Simulation summary

## TiMnP in Pnma
DFT-r2SCAN results
nearest neighbours (Mn–P): 2.32 Å
nearest neighbours (Ti–P): 2.53 Å

## La2IrGa10 in I4/mmm
DFT-r2SCAN results
resistivity times mean free path along worst axis: 38.4 ×10⁻¹⁶ Ω m²